Calculated properties

compound & space group & theory & result \\
\hline
ZnC4N4H2S6 & Pbcn & r²SCAN+rVV10 & Zn 3d orbital occupancy per atom 10; Zn 3d-band center vs. VBM (occupied states) -6.09 eV; C 2p orbital occupancy per atom 2.2; C 2p-band center vs. VBM (occupied states) -5.65 eV; N 2p orbital occupancy per atom 3.3; N 2p-band center vs. VBM (occupied states) -6.04 eV \\
Ag-Zn-Ga compound AgZnGa2 & C2/c & DFT-r2SCAN & D(E_F) 0.26 per eV per atom \\
Hf-V-Al compound Hf2VAl3 & R-3m & DFT-r2SCAN & elastic shear modulus 104 GPa; E 245 GPa; Poisson's coefficient ν 0.18; ρ_calc 7.80 g/cc; hydrostatic bulk modulus 128 GPa; universal elastic anisotropy index 0.06 \\
C15 LaNi2 & Fd-3m & DFT-r2SCAN & bare Drude plasma energy 3.65 eV; energy of the lowest-lying plasmon 12.69 eV; solar absorptance of an opaque sample 39 %; visible light transmittance of a 10 nm film 17 %; ⟨ε_2^inter⟩ (800–2500 nm) 50 \\
Y-Pd-Ga compound YPd2Ga3 & P6/mmm & DFT-r2SCAN & Im ε_inter at ħω = 3 eV 11; Im ε_inter at ħω = 5 eV 9.4 \\
francium sodium rhodium fluoride Fr2NaRhF6 & Fm-3m & DFT-r2SCAN & electron effective mass m* 2.60 mₑ \\
Mg-Cu-Ag compound MgCu4Ag & F-43m & DFT-r2SCAN & bare Drude plasma energy 6.25 eV; energy of the lowest-lying plasmon 9.15 eV; plasmonic quality factor −ε_1/ε_2 at 633 nm 1.9; solar absorptance of an opaque sample 20 %; visible light transmittance of a 10 nm film 39 %; ⟨ε_2^inter⟩ (800–2500 nm) 50 \\
Ca-Pd-Bi compound Ca2Pd2Bi & Immm & DFT-r2SCAN & ⟨ε_2^inter⟩ (800–2500 nm) 13 \\
Tl2Al2O(PO4)2 & P-1 & r²SCAN shifted to the HSE06 gap & n(589 nm) at 28° from the a axis 1.74; refractive index at 589 nm at 46° to the c axis 1.75; index of refraction at 589 nm for light polarized almost perpendicular to the ac-plane 1.79 \\
barium zinc vanadium oxide Ba2ZnV2O8 & P2_1/c & DFT-r2SCAN & hydrostatic pressure coefficient of the energy gap 9.7 meV/GPa; theoretical derivative of the band gap with respect to ln V -0.64 eV; theoretical logarithmic volume derivative of the minimum direct bandgap -0.69 eV; hydrostatic bulk modulus 65.4 GPa \\
Y-Cu-Ag compound Y3Cu4Ag2 & C2/m & DFT-r2SCAN & principal component of the electric field gradient at the silver site 9.05 ×10²¹ V/m²; silver electric field gradient (EFG) asymmetry parameter 0.52 \\
VMoAl & Cmcm & DFT-r2SCAN & bare Drude plasma energy 4.63 eV; lowest of the three principal unscreened plasma energies 3.77 eV; energy of the lowest-lying plasmon 20.14 eV; solar absorptance of an opaque sample 40 %; visible light transmittance of a 10 nm film 18 %; bandwidth of hyperbolic dispersion 0.00 eV \\
As4 Hf1 Ni4 Ti1 Zr1 & Pm & DFT-r2SCAN & NN Ni–As separation 2.35 Å; NN Hf–As separation 2.58 Å; NN Ti–As separation 2.66 Å; NN Zr–As separation 2.70 Å \\
H1 La1 S2 & P2_1/m & DFT-r2SCAN & theoretical minimum direct band gap 2.83 eV \\
La1 O6 Sb1 Sn1 & P312 & DFT-r2SCAN & in-plane (ab) hole effective mass 5.0 mₑ; m_h* (∥ c) 3.3 mₑ \\
plutonium zirconium nitride PuZr2N4 & Cmcm & DFT-r2SCAN & total DOS at the Fermi energy calculated with SOC 0.12 per eV per atom \\
Hf-Ta-Cr compound HfTaCr & Imma & DFT-r2SCAN & Im ε_inter at ħω = 3 eV 15; Im ε_inter at ħω = 5 eV 9.6 \\
Ba5 O11 Ta2 & C2/c & DFT-r2SCAN & average QTAIM charge of Ba 1.60 e; average QTAIM charge of Ta 2.90 e; average QTAIM charge of O -1.25 e \\
Ca-Ni-Ga compound Ca4Ni2Ga3 & C2/m & DFT-r2SCAN & optical absorption per unit volume of a small spherical particle in water between 400 and 700 nm 27 μm²/μm³; optical absorption per unit volume of a small spherical particle in water between 700 and 1350 nm 6.0 μm²/μm³ \\
La2YC6 & C2/m & DFT-r2SCAN & V/N 16 Å³ per atom \\
La-Ag compound LaAg5 & P6/mmm & DFT-r2SCAN & mean Bader atomic volume of lanthanum 23.3 Å3; mean Bader atomic volume of silver 21.2 Å3 \\
Sc-Rh-Zn-In compound ScRh4ZnIn2 & P4/mmm & DFT-r2SCAN & elastic shear modulus 78.3 GPa; E 204 GPa; Poisson's coefficient ν 0.30; ρ_calc 10 g/cc; hydrostatic bulk modulus 173 GPa; universal elastic anisotropy index 0.09 \\
strontium platinum antimonide SrPtSb2 & Cmcm & r²SCAN+rVV10 & Re(ε) at 633 nm 0.48; imaginary part of the relative permittivity at 633 nm 12 \\
silver cadmium gallium oxide AgCd2GaO4 & I-42m & DFT-r2SCAN & Ag-4d N(E_F) per eV per Ag atom 0.038; Cd-4d N(E_F) per eV per Cd atom 0.001; Ga-4s N(E_F) per eV per Ga atom 0.00; Ga-4p N(E_F) per eV per Ga atom 0.00; O-2p N(E_F) per eV per O atom 0.011 \\